First-principles data

With r²SCAN, we obtain for a nitrogen dangling bond with two Si neighbours and one Ga neighbour plus an added H atom, near the interface of Si3N4 grown on the polar faces of GaN (Si3N4/GaN interface #1 (Ga-polar, (0001)), 1.4 Å on the amorphous Si3N4 side) (remark: one site in one model; the carrier is trapped on other atoms nearby; a lower structure may be missing; a form with H as a separate proton is probably lower; not checked against measurements) a H binding energy (positive if bound) relative to interstitial H 1.8 Å into amorphous Si3N4, Fermi level at the VBM of GaN of -1.16 eV.